Calculations on C on O's site next to Zn on Al's site in α-Al2O3 (space group R-3c) (charge +1, atom: O with 1 C at 1.57 Å, 2 Al at 1.84 to 1.94 Å and 1 Zn at 2.23 Å, 1.6 Å from the defect) with r²SCAN yield a ground-state partial charge on oxygen from Bader analysis of -1.37 e and a change in O Bader charge relative to the perfect crystal of 0.31 e.
Calculations on an O atom (bonded to Ru) of intact adsorbed RuO4 on clean h-La$_2$O$_3$(0001) surface (at a coverage of 0.83/nm²) with r²SCAN on r²SCAN+rVV10 geometries (remark: a little less sure, as it converged slowly) yield a final-state partial charge on O from Bader analysis, including the charge of the core hole of -0.41 e and a number of electrons gained by the adsorbate on core-hole formation from Bader analysis, which overestimates the charge transfer of 0.66.
Calculations on the Cr$_{\mathrm{Ti}}$ defect in rutile (TiO$_2$) (charge +2, atom: O with 1 Cr at 1.69 Å and 2 Ti at 2.16 to 2.22 Å, 1.7 Å from the defect) with r²SCAN yield a ground-state partial charge on oxygen from Bader analysis of -0.89 e and a change in O Bader charge relative to the perfect crystal of 0.28 e.
Calculations on an O atom (bonded to 2 Si at 1.64 to 1.76 Å and 1 Ti at 2.17 Å; 3.0 Å from the defect's centre; 2.1 Å into the amorphous SiO2 from the electrode's outer plane) at H on O's site (2.0 Å into the amorphous SiO2 from the electrode's outer plane) in a stack of a-SiO$_2$ between two TiN(001) contacts (1.7 extra O/nm²) with r²SCAN (remark: one small model of the interface) yield a Bader atomic charge Q$_B$(O) in the electronic ground state of -1.67 e and a core-hole-induced increase in on-site electron occupation for bands within about 1 eV of E$_F$ of 0.00.